{"formula": "cadmium zinc selenide CdZn2Se3", "sg": "Cc", "case": "(010) facet, 12.3 Å film", "xc": "mBEEF", "remark": "doubtful: it includes the strain energy of another functional's geometry", "E_surf [J m⁻²]": 0.3}
{"formula": "barium palladium oxide BaPdO3", "sg": "P6_3mc", "case": "(10-10) facet, 14.7 Å film", "xc": "LDA", "remark": "doubtful: it includes the strain energy of another functional's geometry", "E_surf [J m⁻²]": 0.7}
{"formula": "ordered YAs0.5Sb0.5", "sg": "P6_3/mmc", "case": "(11-20) facet, 6.2 Å film", "xc": "HSE06", "remark": "doubtful: it includes the strain energy of another functional's geometry", "E_surf [J m⁻²]": 1.2}
{"formula": "MoIr2Al", "sg": "P4/mmm", "case": "(110) surface, 4.0 Å film", "xc": "r²SCAN", "E_surf [J m⁻²]": 2.8}
{"formula": "Ti-Ni-Cu compound TiNi4Cu3", "sg": "I4/mmm", "case": "(100) facet, 5.5 Å film", "xc": "r²SCAN", "E_surf [J m⁻²]": 2.2}
{"formula": "Y5SiSe5", "sg": "C2/m", "case": "(100) surface, 12.1 Å film", "xc": "GGA-PBEsol", "E_surf [J m⁻²]": 1.3}
{"formula": "CsReCl6", "sg": "R-3", "case": "(11-20) surface, 14.0 Å film", "xc": "r²SCAN", "E_surf [J m⁻²]": 0.1}
{"formula": "Mn-Fe-Al compound MnFeAl4", "sg": "P4/mmm", "case": "(101) facet, 5.6 Å film", "xc": "HSE06", "remark": "doubtful: it includes the strain energy of another functional's geometry", "E_surf [J m⁻²]": 1.2}
{"formula": "Mg-Pd-Au compound Mg4Pd5Au", "sg": "P4/mmm", "case": "(110) facet, 9.1 Å film", "xc": "SG4", "remark": "doubtful: it includes the strain energy of another functional's geometry", "E_surf [J m⁻²]": 1.3}
{"formula": "La-Rh-Ga compound LaRhGa", "sg": "P-62m", "case": "(10-10) facet, 6.1 Å film", "xc": "r2SCAN+SOC", "remark": "doubtful: it includes the strain energy of another functional's geometry", "E_surf [J m⁻²]": 1.1}
{"formula": "MoNiAs", "sg": "P-62m", "case": "(10-10) surface, 20.6 Å film", "xc": "LDA", "remark": "doubtful: it includes the strain energy of another functional's geometry", "E_surf [J m⁻²]": 2.3}
{"formula": "La3Te2S", "sg": "P-3m1", "case": "(10-10) surface, 11.2 Å film", "xc": "HSE12s", "remark": "doubtful: it includes the strain energy of another functional's geometry", "E_surf [J m⁻²]": 1.0}
{"formula": "V-Pt compound VPt", "sg": "P4/mmm", "case": "(101) facet, 11.0 Å film", "xc": "MEAM (force field)", "E_surf [J m⁻²]": 2.3}
{"formula": "Sc4BBi2", "sg": "I4/mmm", "case": "(001) facet, 7.5 Å film", "xc": "HISS+SOC", "remark": "doubtful: it includes the strain energy of another functional's geometry", "E_surf [J m⁻²]": 0.6}
{"formula": "CuSbS2", "sg": "C2/c", "case": "(110) facet, 9.8 Å film", "xc": "r²SCAN", "remark": "doubtful: it includes the strain energy of another functional's geometry", "E_surf [J m⁻²]": 0.0}
{"formula": "Rh3Ga2Al2", "sg": "R-3m", "case": "(0001) surface, 13.5 Å film", "xc": "HISS+SOC", "remark": "doubtful: it includes the strain energy of another functional's geometry", "E_surf [J m⁻²]": 1.3}
{"formula": "anti-PbCl2-type Rb2Te", "case": "(010) facet, 11.0 Å film", "xc": "optB88-vdW", "remark": "doubtful: it includes the strain energy of another functional's geometry", "E_surf [J m⁻²]": 0.3}
{"formula": "Sc-Rh-Au-Cu compound Sc4Rh2AuCu", "sg": "R-3m", "case": "(10-10) facet, 4.0 Å film", "xc": "r²SCAN", "E_surf [J m⁻²]": 1.5}
{"formula": "strontium copper manganese telluride SrCuMnTe3", "sg": "P2_1/m", "case": "(001) facet, 9.0 Å film", "xc": "optPBE-vdW", "remark": "doubtful: it includes the strain energy of another functional's geometry", "E_surf [J m⁻²]": 0.3}
{"formula": "nickel boride Ni2B", "sg": "Pnma", "case": "(001) facet, 12.5 Å film", "xc": "HSE06", "remark": "doubtful: it includes the strain energy of another functional's geometry", "E_surf [J m⁻²]": 2.2}
{"formula": "Ni3Te2Se4", "sg": "C2/m", "case": "(010) surface, 5.5 Å film", "xc": "HSE06", "remark": "doubtful: it includes the strain energy of another functional's geometry", "E_surf [J m⁻²]": 0.5}
{"formula": "indium gallium aluminum arsenide In2Ga2AlAs5", "sg": "I-4m2", "case": "(100) facet, 8.2 Å film", "xc": "GGA-PBEsol", "E_surf [J m⁻²]": 0.6}
{"formula": "Sr3CoC3N3", "sg": "P63/m", "case": "(0001) surface, 5.3 Å film", "xc": "r²SCAN", "E_surf [J m⁻²]": 0.7}
{"formula": "Ta-Nb-Mo-Mn compound TaNbMoMn", "sg": "P4mm", "case": "(110) facet, 13.2 Å film", "xc": "HSE06", "remark": "doubtful: it includes the strain energy of another functional's geometry", "E_surf [J m⁻²]": 3.0}
{"formula": "barium platinum arsenide BaPt2As", "sg": "I-42d", "case": "(110) facet, 7.3 Å film", "xc": "GGA-PBEsol", "E_surf [J m⁻²]": 0.9}
{"formula": "yttrium hafnium phosphide YHfP2", "sg": "R-3m", "case": "(11-20) facet, 5.7 Å film", "xc": "LDA", "remark": "doubtful: it includes the strain energy of another functional's geometry", "E_surf [J m⁻²]": 1.8}
{"formula": "Sc4RuAg3", "sg": "P4/mmm", "case": "(110) surface, 11.5 Å film", "xc": "r²SCAN", "E_surf [J m⁻²]": 1.4}
{"formula": "Mg-Rh-Pt-Au compound Mg4Rh2PtAu", "sg": "R-3m", "case": "(10-10) facet, 3.8 Å film", "xc": "HSE06", "remark": "doubtful: it includes the strain energy of another functional's geometry", "E_surf [J m⁻²]": 1.6}
{"formula": "iridium silicide Ir3Si", "sg": "I4/mcm", "case": "(101) facet, 6.6 Å film", "xc": "mBEEF", "remark": "doubtful: it includes the strain energy of another functional's geometry", "E_surf [J m⁻²]": 2.5}
{"formula": "cesium ytterbium iodide CsYbI3", "sg": "Pnma", "case": "(001) facet, 16.6 Å film", "xc": "PET-OMat-S+D3(BJ) (machine-learned potential)", "E_surf [J m⁻²]": 0.3}
{"formula": "niobium silicide NbSi", "sg": "P2_13", "case": "(001) facet, 5.0 Å film", "xc": "r²SCAN", "E_surf [J m⁻²]": 1.9}
{"formula": "Sr-Pt-Zn compound SrPtZn", "sg": "P-62m", "case": "(10-10) facet, 12.5 Å film", "xc": "r2SCAN+SOC", "E_surf [J m⁻²]": 0.9}